Computed values

K2VBr6 (Fm-3m), (111) surface, 5.9 Å film / DFT-HSE06 / net magnetization: 0.11 μB per atom
K$_2$MnI$_5$ (I4mm), (100) facet, 8.3 Å film / DFT-HSE06 / net magnetization: 0.50 μB per atom
FeIr$_4$Zn, thin film exposing the (110) face, about 8 Å thick, with Co for the outermost Fe / DFT-r2SCAN / net magnetization: 0.57 μB per atom
Mg$_3$MnO$_4$ (I4/mmm) / DFT-r2SCAN (remark: not the ground state) / net magnetization: 0.62 μB per atom
MnFeGe (Pmmn), (010) facet, 9.4 Å film / mBEEF / net magnetization: 2.03 μB per atom
CrPd$_4$ (I4/m) / MS1 (remark: not the ground state) / net magnetization: 0.67 μB per atom
FeIr$_2$Pt (I$\bar{4}$m2), (100) facet, 7.6 Å film / HISS / net magnetization: 1.22 μB per atom
Fe$_2$Co (P$\bar{3}$m1) / MS0 / net magnetization: 2.33 μB per atom
NiAu2, (001) film, about 13 Å thick, with Ag for the outermost Au / DFT-r2SCAN / net magnetization: 0.19 μB per atom
Co$_3$Al (Fm$\bar{3}$m), (110) facet, 7.9 Å film / DFT-HSE06 (remark: doubtful: the cells may be in different spin or electronic states, so their differences needn't come from the stated change) / net magnetization: 1.25 μB per atom
Fe$_4$ZnGa (C2/m), (100) facet, 14.0 Å film / DFT-r2SCAN / net magnetization: 1.74 μB per atom
NiAu (P4/nmm) / optPBE-vdW (remark: doubtful: the k-mesh, or the interpolation on it, may be too coarse) / net magnetization: 0.21 μB per atom
CoPd3 (P4/mmm), (110) surface, 7.6 Å film / HSE12s / net magnetization: 0.79 μB per atom
Ce$_2$Ni$_2$Sn (Immm), (010) facet, 8.6 Å film / DFT-r2SCAN / net magnetization: 0.41 μB per atom
CoPtNi$_3$ (R3m), (11$\bar{2}$0) facet, 7.7 Å film / DFT-PBEsol / net magnetization: 0.84 μB per atom
Fe$_2$Ga$_3$ (P$\bar{3}$m1), (0001) facet, 4.9 Å film / HSEsol / net magnetization: 0.86 μB per atom
NiPtO3 (R-3), (11-20) surface, 5.1 Å film / DFT-HSE06 (remark: not the ground state) / net magnetization: 0.40 μB per atom
CoPt2Ni2 (R3m), (11-20) surface, 6.6 Å film / DFT-r2SCAN / net magnetization: 0.94 μB per atom
CsCaMnCl6 (C2), (100) surface, 6.9 Å film / DFT-PBEsol / net magnetization: 0.44 μB per atom
Ti$_4$RuFe$_3$ (P4/mmm), (110) facet, 6.3 Å film / DFT-r2SCAN (remark: doubtful) / net magnetization: 0.31 μB per atom
CoPt$_2$Ni (I4/mmm), (100) facet, 5.7 Å film / DFT-HSE06 (remark: doubtful: the cells may be in different spin or electronic states, so their differences needn't come from the stated change) / net magnetization: 1.06 μB per atom
CoNi$_3$ (R$\bar{3}$m), (11$\bar{2}$0) facet, 7.3 Å film / DFT-HSE06 / net magnetization: 1.12 μB per atom
BaVRuO6 (P312), (11-20) surface, 10.2 Å film / DFT-r2SCAN (remark: not the ground state) / net magnetization: 0.11 μB per atom
Co$_2$PdNi$_2$ (R$\bar{3}$m), (10$\bar{1}$1) facet, 4.4 Å film / r2SCAN+rVV10 / net magnetization: 1.19 μB per atom
CrMnIrSi, thin film exposing the (110) face, about 8 Å thick, with V for the outermost Cr / DFT-PBEsol (remark: doubtful) / net magnetization: 0.34 μB per atom
β-Co, (111) facet, 14.0 Å film / DFT-PBEsol / net magnetization: 1.61 μB per atom
Co$_3$PtPd$_2$ (C2/m), (100) facet, 21.9 Å film / DFT-HSE06 / net magnetization: 1.24 μB per atom
TaMn$_2$B$_4$ (Immm) / vdW-DF2 / net magnetization: 0.51 μB per atom
O3-CoO$_2$ / r2SCAN+D3(BJ) / net magnetization: 0.33 μB per atom
FrOsF$_6$ (R$\bar{3}$) / r2SCAN+D3(BJ)-ATM / net magnetization: 0.38 μB per atom
RhCo (I4$_1$/amd), (110) facet, 7.7 Å film / DFT-PBEsol / net magnetization: 1.12 μB per atom
CuSnO$_3$ (R$\bar{3}$) / DFT-r2SCAN / net magnetization: 0.20 μB per atom